Computed values

| crystal | symmetry | system | theory | remark | result |
|---|---|---|---|---|---|
| delafossite CuRhO2 | R-3m | +1.5% shear strain between [0001] and [1-100] | DFT (PBEsol) | doubtful | hole eff. mass (directional harmonic avg.) 1.955 m₀ |
| Ga3AlN4 | Pm | - | r2SCAN meta-GGA | - | hole eff. mass (directional harmonic avg.) 0.521 m₀ |
| CuCa2GaSe4 | I-42m | - | r2SCAN meta-GGA | - | hole eff. mass (directional harmonic avg.) 3.562 m₀ |
| Li1 Na1 Nb1 O6 Ta1 | No. 146 | biaxially strained by -0.75% in the (0001) plane | DFT (PBEsol) | - | hole eff. mass (directional harmonic avg.) 2.286 m₀; total energy per atom referenced to zero strain 1.040 meV atom⁻¹; ⟨σ$_{∥}$⟩ (tension positive) -1.649 GPa |
| ordered Hf$_{0.25}$Zr$_{0.75}$S$_{2}$ | No. 121 | under an applied pressure of 0.5 GPa | GFN1-xTB (tight binding) | - | hole eff. mass (directional harmonic avg.) 1.035 m₀ |
| Ge1 O6 Si2 | No. 5 | biaxially strained by -4.5% in the (001) plane | GLLB-SC | - | hole eff. mass (directional harmonic avg.) 2.431 m₀ |
| Al3InGaN5 | R3m | - | r²SCAN+rVV10 | doubtful | hole eff. mass (directional harmonic avg.) 1.312 m₀ |
| Li2 Nb1 O6 Ta1 | No. 146 | under an applied pressure of 2.5 GPa | DFT (PBE) | - | hole eff. mass (directional harmonic avg.) 1.782 m₀ |